Simulation summary

MnCo3Ga2 (#164), at 1.5 GPa by r²SCAN -> average DOS within approximately ±0.4 eV of the Fermi level 0.601 states/eV per atom, spin polarization ratio near the Fermi energy 19.59 %, maximum spin magnetic moment on a single atom 3.236 μ_B
LiBa4Nb3O12 (#229) by PBEsol -> bulk modulus B0 133 GPa
MoSeTe (#1) by r2SCAN+D3(BJ) -> a 6.757 angstrom, b lattice parameter 7.002 angstrom, c-axis lattice parameter 7.552 angstrom, density 7.097 g/cm^3, mean NN distance 2.601 angstrom, minimum pair distance r_min around Mo sites 2.502 angstrom
HT-TiPtGe (Pnma), +1.5% shear strain between [001] and [100] by PBEsol (remark: doubtful: the average over energy may be far from the value at the Fermi level itself, and can even change the other way) -> average DOS within approximately ±0.4 eV of the Fermi level 0.464 states/eV per atom